Simulation summary

* SnGa4Au3La2 (P-4m2, no. 115), neutral point defect V_{Ga}, site 2g at 0 0.5 0.85, Ga-rich: r2SCAN formation energy before relaxation 1.30 eV
* PdSi2 (Cmce), (100) surface, ending in half a plane of Si over Pd: r2SCAN mean tensile surface stress (τ11 + τ22)/2 1.5 N/m
* ZrHfO4 (Pc, no. 7), Si_{Hf}–Sc_{Hf}, an ordered alloy: r2SCAN (remark: some electrons of Sc_Hf–Si_Hf(-2) may be the host's own; some electrons of Sc_Hf–Si_Hf(-3) may be the host's own) (2−/3−) level relative to the valence band maximum 4.47 eV
* alpha-quartz SiO2 (P3221), C on Si's site: HSE06 (2+/+) level relative to the valence band maximum 0.52 eV, (2+/+) level's depth below the conduction band minimum 7.29 eV, (+/0) level relative to the valence band maximum 0.77 eV, (+/0) level's depth below the conduction band minimum 7.04 eV, (0/2−) level relative to the valence band maximum 7.35 eV, (0/2−) level's depth below the conduction band minimum 0.46 eV
* Rb3W2Cl9 (P63/mmc), (10-10) surface, ending in half a plane of RbCl over 2 Cl, from the bulk band edges: r²SCAN+U+rVV10 E_vac − E_CBM 1.84 eV
* PdIrMg4La2 (010) surface (Amm2, no. 38), PdIrMg4La2-terminated, with PdIrMg4La2 beneath: r2SCAN work function Φ 3.20 eV
* TlLiS (P4/nmm, no. 129), point defect Tl_{S}: r²SCAN+rVV10 with HSE06 band edges (remark: further charges may be stable) ZPL energy for hole capture by the +2 charge state 0.93 eV, reorganization energy for hole capture by the q = +2 defect 0.31 eV, average phonon energy for hole capture in charge state +2 26 meV, ΔEb (classical, nonradiative hole capture, q = +2) 0.30 eV, luminescence band maximum for radiative capture of a hole by the defect with charge +2 0.61 eV, PL FWHM (300 K, hole capture, initial charge +2) 0.31 eV
* full-Heusler SnMnNi2 (100) surface, terminated by a half layer of Ni, with MnSn beneath: r2SCAN work function Φ 4.24 eV
* BeSiAsP (I2_12_12_1, no. 24), point defect Al_{Si}: HSE06 (0/−) level relative to the valence band maximum 0.07 eV, (0/−) level's depth below the conduction band minimum 1.46 eV
* Ruddlesden-Popper Zn2K3F7, self-trapped hole polaron: r2SCAN energy gain upon self-trapping 0.93 eV, trap level above the valence band edge 2.55 eV, lattice distortion energy 1.62 eV, activation energy for hopping 0.30 eV
* hexagonal LaBr3 (11-20) surface (P6_3/m, no. 176), Br-terminated, with Br beneath, from the bulk band edges: r²SCAN+rVV10 E_vac − E_CBM 3.85 eV
* 4H-SiC, point defect Cd_{C}, site 2b at 1/3 2/3 0.44: r²SCAN with HSE06 band edges (remark: further charges may be stable) (4+/3+) level relative to the valence band maximum 0.55 eV, (4+/3+) level's depth below the conduction band minimum 2.60 eV, (3+/2+) level relative to the valence band maximum 1.10 eV, (3+/2+) level's depth below the conduction band minimum 2.04 eV, (2+/+) level's depth below the conduction band minimum 1.59 eV, (+/0) level relative to the valence band maximum 1.98 eV
* Ti2GeC MAX phase (P63/mmc), (10-10) surface, ending in Ge (out of Ti2Ge) over 2 Ti (out of Ti2Ge) and 2 C: r2SCAN Ge surface-atom displacement along the outward normal, referenced to the slab center -0.08 Å
* Cs3PuO4(OH)2·3H2O (11-1) surface (C2/c, no. 15), H-terminated, with 2 Cs beneath, from the bulk band edges: r2SCAN E_vac − E_CBM 2.38 eV
* sinoite (Si2N2O), V_{N}–C_{N}: HSE06 (remark: C_N–v_N(0) can rearrange into a lower defect; C_N–v_N can rearrange into a lower defect) total magnetization for charge state q = 0 0 Bohr magnetons
* BaSm2PtO5 (P4/mbm), K on Ba's site: HSE06 (remark: further charges may be stable; 4f levels left out) (0/−) level relative to the valence band maximum 0.40 eV, (0/−) level's depth below the conduction band minimum 3.49 eV